Calculated properties

Task: estimate the harmonic transition-state theory on optB88-vdW//rev-vdW-DF2 result for the reaction NH3* → NH2* + H* on Ru(0001) precovered with 1.3 dmbd per nm² (1.59 nm² cell, dmbd: 2,3-dimethylbutadiene) (remark: the same calculation in rev-vdW-DF2 missed its lab check on clean surfaces' barriers).
Answer: log10 of the forward rate constant in s⁻¹ (200 °C) 3.1, log10 of the forward rate constant in s⁻¹ (300 °C) 4.8, log10 of the forward rate constant in s⁻¹ (400 °C) 6.0 and log10 of the backward rate constant in s⁻¹ (300 °C, per site at unit coverages) 2.5

Q: What does harmonic transition-state theory on r²SCAN+rVV10//rev-vdW-DF2 give for the surface reaction CH3C(O)O(ads) + O(ads) → CH2C(O)O(ads) + OH(ads) on Mo(111) (remark: the same calculation in rev-vdW-DF2 missed its lab check on barriers)?
A: The log10 of the forward rate constant in s⁻¹ (200 °C, per site at unit coverages) is 6.1, the log10 of the forward rate constant in s⁻¹ (300 °C, per site at unit coverages) is 7.0, the log10 of the forward rate constant in s⁻¹ (400 °C, per site at unit coverages) is 7.7 and the log10 of the backward rate constant in s⁻¹ (300 °C, per site at unit coverages) is 9.4.